Simulation summary

HSE06-D3(BJ)//r²SCAN+rVV10 predicts that the etch step (*O)3Si(OSi(CH3)3) + HF(g) + NH3(g) → (*O)3SiF + NH3(g) + Si(CH3)3(OH)(g) (HF replacing OSi(CH3)3, with NH3 as the proton's relay) on amorphous SiO2 with 2.1 OSiMe3 and 2.1 OH per nm² (at the Si that starts bonded to O at 1.59, O at 1.61, O at 1.65 and O at 1.65 Å, whose 1.59 Å bond breaks, 1.45 nm² cell) (remark: not checked against measurements; one patch of a glass that a learned potential made; one site of one small amorphous model) has a simultaneous adsorption energy of both reactant molecules (below zero when bound) of -1.41 eV, a ΔE (separated reactants → separated products) of 0.19 eV, a reaction energy ΔEr (free reactants to adsorbed products, desorption excluded) of -0.59 eV and a ΔE_des for removal of both gas-phase products of 0.79 eV.
r²SCAN+rVV10 gives the etch step (*N)2SiF2 + HF(g) + HF(g) → (*N)SiF3 + *NH + HF(g) (HF breaking the Si-N back bond, with a second HF as the proton's relay; once the site has reacted with 1 HF; the site also has a dative bond to *NH2) on β-Si3N4(0001) surface with 6.0 NH2 and 6.0 NH groups per nm² (A = 1.50 nm² per surface cell) (remark: not checked against measurements; a proton is already shared or passed in the adsorbed state) a joint adsorption energy of both molecules prior to reaction, with negative values for bound states of -1.71 eV.